First-principles data

## amorphous indium gallium oxide with an atomic In:Ga ratio of 3:1, O atom (neighbours Ga at 1.86 Å (which has 4 O), Ga at 1.94 Å (5 O), In at 2.23 Å (3 O); 2.61 Å from the defect) at an O vacancy with one H 2.6 Å away (charge -1; as H on metal; the missing O was bonded to 3 In; the metals nearest to the vacant site are In at 1.6 Å, In at 2.2 Å, In at 2.5 Å, In at 2.8 Å and Ga at 3.0 Å)
HSE06 ΔSCF on r2SCAN geometries results
remark: not checked against measurements; a learned potential made the glass; it may ionize in a larger cell; metals trap two of the electrons, and in HSE06 such forms are almost never as stable as charge +1; without the cell's charged background, about 0.2 eV higher per unit of positive charge
O 1s core-level binding energy shift relative to the O average in the defect-free film: 0.15 eV

## bare Rh(111), Cl atom (in Cl3MoO; bonded to Mo, and to Rh of the surface; one of 2 alike) of the adsorbed product of the step MoOCl4 → MoOCl3* + Cl*, coverage 1.01 per nm²
r2SCAN+rVV10 results
remark: the product may have lower forms
length of the Cl–Mo bond: 2.41 angstrom
Cl–Rh(surf) bond length: 2.45 angstrom
height above the topmost non-hydrogen atom of the adsorbate-free surface: 2.5 angstrom

## cubic GaAs, Sn substituting for Ga paired with an As vacancy, charge +1, spin 1/2, about Cs symmetry, nucleus: Ga with 4 As at 2.45 to 2.46 Å, 7.85 Å from the atom with the most spin
r2SCAN on HSE06 geometries results
remark: this charge is never the stable one; the isotropic part lacks core polarization; in a test radical the isotropic part was over 25% off the all-electron value
Fermi contact term for ⁶⁹Ga: 98.2 MHz
anisotropic part (A∥ − a_iso)/2 of the ⁶⁹Ga hyperfine interaction: 6.30 MHz

## gaseous Sc(N(CH3)2)2(C2H5)
ωB97X-D3(BJ) results
μ_tot: 0.52 D

## Sc-substituted InAs (F-43m, 1.56% Sc occupancy on the In site, 2.8×10²⁰ cm⁻³), ordered doping with neutral centers, lattice parameters constrained to undoped r2SCAN+rVV10 values, excluding spin-orbit coupling
LAK on r2SCAN geometries results
remark: not checked against measurements
mean energy of the second-lowest Sc d level in the conduction band above the valence band edge: 2.40 eV
bottom of the second Sc d level from the bottom in the conduction band, referenced to the valence band maximum: 2.36 eV
E_top(second-lowest Sc d level, in CB) − E_VBM: 2.56 eV
occupancy of the second-lowest-energy Sc d-like state in the CB: 0.0 %
Sc site projection of the second Sc d-derived level from the bottom of those in the conduction band: 44 %

## 3C-SiC, Ag substituting for Si, 3C polytype, charge +1, spin 1, about C3v symmetry, nucleus: Si with 4 C at 1.85 to 1.88 Å, 1.85 Å from the atom with the most spin, mean of 6 alike
DD-PBE0 on HSE06 geometries results
remark: the isotropic part lacks core polarization
²⁹Si isotropic hyperfine coupling constant: 7.80 MHz
anisotropic HF interaction constant b for ²⁹Si (defined by A∥ = a + 2b): -0.39 MHz

## cubic Y2O3 (Ia-3, #206), Al substituting for Y paired with Al substituting for Y, charge 0, Y position with CN 6 and d(Y–O) = 2.25–2.33 Å, plus Y position with CN 6 and d(Y–O) = 2.28 Å
r2SCAN results
average Bader charge of 2 Y atoms 4.6 Å from the defect center: 2.19 e
Q_Y (Bader, single atom at r = 5.1 Å from the defect centre): 2.20 e
Q_O (Bader, single atom at r = 5.2 Å from the defect centre): -1.46 e
Q_Y (Bader, single atom at r = 5.3 Å from the defect centre): 2.20 e

## manganese substituting for nickel at the coincidence interface of NiAl(110) with two graphene layers, one solute per 1.04 nm² of interface, 9:20 surface-cell match, rotation angle 30°, graphene under 0.8% and -1.2% in-plane strain
rev-vdW-DF2 results
remark: the same calculation in r2SCAN missed its lab check; an idealized interface, with no sites tried inside the graphene
effect of solute on work of separation, per solute atom, Rice-Wang (positive = cohesion-enhancing, negative = embrittling), NiAl-side fracture surface carrying the solute: 0.01 eV

## Nb_Ta in the outermost atomic layer of Ta(110)
RPBE on rescaled rev-vdW-DF2 geometries results
remark: the same calculation in rev-vdW-DF2 missed its lab check on pure metals
formation energy of substitutional Nb on the Ta site (referenced to the elemental solids): -0.20 eV
impurity segregation energy, E(this site) − E(same site type 4.6 Å deep): -0.19 eV

## RuSi (Pm-3m, #221), interstitial Ga diffusion
PBEsol on r2SCAN geometries results
remark: not checked against measurements; sensitive to the numerical settings
migration energy for three-dimensional diffusion: 1.15 eV
dissolution energy of Ga at the rate-limiting saddle point (reference: bulk gallium): 7.80 eV
diffusion barrier between interstitial sites, excluding paths that rest on a host atom's site: 1.27 eV

## hydroxylated (001) surface of monoclinic ZrO2, bearing 7.5 bridging OH groups per square nanometre, reaction O-H* + Ta(NtBu)(NEt2)3 → O-Ta(NtBu)(NEt2)2* + HNEt2 (first ligand exchange), surface cell area 1.07 nm²
r2SCAN+rVV10 results
remark: this method missed its lab check on barriers; a lower path may exist; crowded by its periodic images
activation barrier from the adsorbed state: 0.44 eV
relative energy of the transition state (zero = separated reactants): -1.21 eV
ΔE‡_rev (adsorbed products): 0.66 eV

## θ-TaN(0001) with 1 ML NH on the bulk-continuation N sites, reaction N-Ta(NMe2)4* + N → N-Ta(NMe2)3(NMeCH2)* + NH (hydrogen abstraction by a radical; following N-H* + Ta(NMe2)5 → N-Ta(NMe2)4* + HNMe2; the grafted Ta is bonded to one N of the surface), surface cell area 0.89 nm²
r2SCAN+rVV10 results
remark: not checked against measurements
activation barrier from the adsorbed state: 0.58 eV
ΔE‡_rev (adsorbed products): 1.04 eV